First-principles data

* clean monoclinic ZrO₂(1̄11), ordered monolayer of the carboxylic acid C19H38O2 (R-COOH → RCOO* + H*, R = octadecyl, H* on a surface anion), Γ = 2.25 molecules nm⁻², 1/cell: rev-vdW-DF2 (remark: this kind of calculation missed its lab check; such tilts were far too large) tilt of the tails from the surface normal 67 degrees
* bare Cu(111) substrate, ordered monolayer of the thiol C12H23F3S (R-SH → RS* + ½ H2, R = 12,12,12-trifluorododecyl), Γ = 3.04 molecules nm⁻², 1/cell: rev-vdW-DF2 (remark: this kind of calculation missed its lab check; without the metal adatoms that real thiolates bind; such tilts were far too large) tilt of the tails from the surface normal 59 degrees
* bare Mo(110) substrate, ordered monolayer of the carboxylic acid C13H23F3O2 (R-COOH → RCOO* + ½ H2, R = 12,12,12-trifluorododecyl), Γ = 4.77 molecules nm⁻², 1/cell: rev-vdW-DF2 (remark: this kind of calculation missed its lab check; such tilts were far too large; a carboxylate has bent over, and binds through its carbon too) tilt of the tails from the surface normal 34 degrees
* bare Co(0001) substrate, ordered monolayer of the thiol C11H24S (R-SH → RS* + ½ H2, R = undecyl), Γ = 3.81 molecules nm⁻², 1/cell: rev-vdW-DF2 (remark: this kind of calculation missed its lab check; such tilts were far too large) tilt of the tails from the surface normal 49 degrees
* bare α-Al2O3(0001), ordered monolayer of the thiol C12H10S (R-SH → RS* + H*, R = biphenyl-4-yl, H* on a surface anion), 2.56 molecules per nm², 1 per cell: rev-vdW-DF2 (remark: this kind of calculation missed its lab check; such tilts were far too large) tilt of the tails from the surface normal 62 degrees
* bare monoclinic HfO2(-111), ordered monolayer of the alcohol C8H18O (R-OH → RO* + H*, R = octyl, H* on a surface anion), 2.29 molecules per nm², 1 per cell: rev-vdW-DF2 (remark: this kind of calculation missed its lab check; such tilts were far too large) tilt of the tails from the surface normal 67 degrees
* bare W(110) substrate, ordered monolayer of the phosphonic acid C12H27O3P (R-PO(OH)2 → RPO3* + H2, R = dodecyl), Γ = 4.72 molecules nm⁻², 1/cell: rev-vdW-DF2 (remark: this kind of calculation missed its lab check; such tilts were far too large) tilt of the tails from the surface normal 34 degrees
* bare Ru(0001) substrate, ordered monolayer of the sulfonic acid C12H26O3S (R-SO3H → RSO3* + ½ H2, R = dodecyl), Γ = 3.97 molecules nm⁻², 1/cell: rev-vdW-DF2 (remark: this kind of calculation missed its lab check; such tilts were far too large) tilt of the tails from the surface normal 46 degrees